DFT results

Calculations on a thin film exposing the (100) face of Rh₅V₄ (roughly 8 Å in thickness, a {110} face of the cubic parent, outermost rhodium substituted with cobalt) with r2SCAN (remark: doubtful) yield a net magnetization of 0.2 μ_B/atom. Calculations on a neutral missing Al atom in YbAl₂ (ytterbium dialuminide) (space group Fd3̄m) (24 atoms/cell) with r2SCAN (remark: doubtful: the average over energy may be far from the value at the Fermi level itself, and can even change the other way) yield a DOS near EF (about ±0.4 eV) of 3.145 states/eV per atom. Calculations on a thin film exposing the (110) face of Au₅Y₄La (about 10 Å thick, with nickel in place of the outermost gold) with PBEsol yield a work function Φ of 3.0 eV. Calculations on the (101) surface of Mg4Pd5Au (space group P4/mmm) (12.6 Å film) with r²SCAN+SOC (remark: doubtful: it includes the strain energy of another functional's geometry) yield a surface energy σ of 1.5 J/m^2. Calculations on a neutral missing Cs atom in MgLiCsS₂ (space group C2/m) (30-atom supercell, elemental reference states) with PBEsol yield an E_f of 3.6 eV. With r2SCAN, we obtain for a neutral Tl antisite on the Zn site in ZnTlLiSe₂ (space group C2/m) (30 atoms/cell) a calculated largest gap near EF of 0.839 eV and a calculated HOMO-LUMO energy gap ΔEHL of 0.000 eV. With r²SCAN+D3(BJ), we obtain for W substituting for Ru in RuB2 (space group Pmmn) (1 in 8) a DOS near EF (about ±0.4 eV) of 0.188 states/eV per atom. Calculations on Sc substituting for Ru in B2 RuAl (space group Pm-3m) (1 in 16) with r2SCAN yield a ΔE_sub of 0.4 eV. Calculations on ZnMnHg₄Mg₂Te₈ (space group I4̄2m) with HSE06 yield a calculated E_gap of 1.1 eV. Calculations on Cs3Rb2CuSb2 (space group R-3m) with PBEsol+D3 yield a calculated largest gap near EF of 0.827 eV and a calculated HOMO-LUMO energy gap ΔEHL of 0.827 eV. Calculations on La3AlGa4SnO14 (space group P3) with r2SCAN yield a mean atomic volume of 13 Å³/atom. With PET-MAD-S 1.6 (machine-learned potential), we obtain for ScSnTe (space group P4/nmm) an enthalpy of formation of -0.9 eV/atom. With HSE06, we obtain for Zn substituting for Ge in BaMg2AgGe (space group I4mm) (1 in 5) a DOS near EF (about ±0.4 eV) of 0.406 states/eV per atom. Calculations on the (101̄0) facet of CuFe₃Sc₂ (space group P6₃/mmc) (film thickness 8.3 Å) with r2SCAN yield a work function Φ of 3.4 eV. Calculations on zinc-blende MgSe (space group F-43m) with r²SCAN+D3(BJ)-ATM yield a CBM effective mass of 0.21 m_0. With r²SCAN+D3(BJ)-ATM+SOC, we obtain for the (100) facet of ordered Cd₀.₅Hg₀.₅S (space group Pna2₁) (film thickness 14.3 Å) a calculated smallest valence-to-conduction band gap at the same k-point of 1.122 eV.